amorphous In-Ga-Zn-O (In:Ga:Zn = 1:4:1), Ga atom (bonded to 4 O at 1.82 to 1.87 Å), quenched, defect-free, sample ID 3 by LAK on r²SCAN geometries (remark: such values missed their lab check; a learned potential made the glass) -> quadrupole coupling C_Q of ⁷¹Ga 16.0 MHz
amorphous In-Ga-O with In:Ga = 1:2, Ga atom (bonded to 5 O at 1.85 to 2.04 Å), quenched, defect-free, sample ID 6 by r²SCAN with semicore states (remark: such values missed their lab check; a learned potential made the glass) -> quadrupole coupling C_Q of ⁷¹Ga 13.2 MHz
amorphous Ga-Zn-O with Ga:Zn = 2:1, Ga atom (with a share of the trapped electrons; neighbours O at 1.87, 1.91 and 1.91 Å; nearest metal Ga at 2.52 Å; 2.47 Å from the defect) at interstitial H (charge -1; as a hydroxyl; nearest metals Zn at 2.3 Å, Ga at 2.5 Å, Ga at 3.1 Å, Zn at 3.4 Å and Ga at 3.4 Å) by HSE06 on r²SCAN geometries (remark: such values missed their lab check; a learned potential made the glass; metals trap two of the electrons) -> quadrupole coupling C_Q of ⁷¹Ga -17.7 MHz, field-gradient asymmetry η 0.56
amorphous In-Ga-Zn-O (In:Ga:Zn = 3:2:1), Ga atom (bonded to 5 O; 2.49 Å from the defect) at an O vacancy holding two H (charge +2; as one H on metal and a hydroxyl; the missing O was bonded to 2 In and 2 Ga; nearest metals Ga at 1.7 Å, In at 2.3 Å, In at 2.4 Å, Ga at 2.6 Å and In at 3.5 Å) by r2SCAN meta-GGA (remark: such values missed their lab check; a learned potential made the glass) -> quadrupole coupling C_Q of ⁷¹Ga -18.5 MHz, field-gradient asymmetry η 0.69
amorphous Ga-Zn-O with Ga:Zn = 5:1, Ga atom (bonded to 5 O; to 4 O without the defect; 3.37 Å from the defect) at interstitial H (charge -1; as a hydroxyl; nearest metals Ga at 2.5 Å, Ga at 2.5 Å, Ga at 2.5 Å, Zn at 2.6 Å and Ga at 3.2 Å) by r2SCAN meta-GGA (remark: such values missed their lab check; a learned potential made the glass; metals trap two of the electrons) -> quadrupole coupling C_Q of ⁷¹Ga -21.0 MHz, field-gradient asymmetry η 0.64
amorphous In-Ga-Zn-O (In:Ga:Zn = 2:3:1), Ga atom (bonded to 4 O at 1.83 to 1.88 Å) (the 4th highest in coupling of 5 such), quenched, defect-free, sample ID 3 by r²SCAN with semicore states (remark: such values missed their lab check; a learned potential made the glass) -> quadrupole coupling C_Q of ⁷¹Ga 13.0 MHz
amorphous In-Ga-O with In:Ga = 1:5, Ga atom (with a share of the trapped electrons; neighbours O at 1.93, 1.98 and 1.98 Å; nearest metal In at 2.66 Å; 1.83 Å from the defect) at an O vacancy (charge 0; the missing O was bonded to 1 In and 2 Ga; nearest metals In at 1.8 Å, Ga at 1.8 Å, Ga at 3.0 Å, Ga at 3.1 Å and Ga at 3.5 Å) by HSE06 on r²SCAN geometries (remark: such values missed their lab check; a learned potential made the glass; the sign means little, as η is near 1) -> quadrupole coupling C_Q of ⁷¹Ga -24.1 MHz, field-gradient asymmetry η 0.98
amorphous Ga2O3, Ga atom (neighbours O at 1.83, 1.86 and 1.87 Å; H at 1.55 Å; nearest metal Ga at 3.04 Å; 1.55 Å from the defect) at an O vacancy with one H 2.9 Å away (charge -1; as H on metal; the missing O was bonded to 3 Ga; the metals nearest to the vacant site are Ga at 1.3 Å, Ga at 1.6 Å, Ga at 2.6 Å, Ga at 3.5 Å and Ga at 3.5 Å) by r2SCAN meta-GGA (remark: such values missed their lab check; a learned potential made the glass; metals trap two of the electrons) -> quadrupole coupling C_Q of ⁷¹Ga 15.1 MHz, field-gradient asymmetry η 0.88
amorphous In-Ga-O with In:Ga = 2:1, Ga atom (bonded to 5 O; 3.76 Å from the defect) at an O vacancy (charge 0; the missing O was bonded to 2 In and 2 Ga; nearest metals In at 1.8 Å, Ga at 1.8 Å, In at 2.1 Å, Ga at 2.3 Å and Ga at 3.7 Å) by LAK on r²SCAN geometries (remark: such values missed their lab check; a learned potential made the glass; the sign means little, as η is near 1) -> quadrupole coupling C_Q of ⁷¹Ga 11.2 MHz
amorphous Ga-Zn-O with Ga:Zn = 1:1, Ga atom (bonded to 4 O; 3.29 Å from the defect) at interstitial H (charge -1; as H on metal; nearest metals Zn at 1.6 Å, Zn at 2.2 Å, Zn at 2.4 Å, Zn at 2.8 Å and Ga at 2.8 Å) by r2SCAN meta-GGA (remark: such values missed their lab check; a learned potential made the glass; usually not the lowest form at this charge; includes a lasting rearrangement of the glass) -> quadrupole coupling C_Q of ⁷¹Ga -16.9 MHz, field-gradient asymmetry η 0.45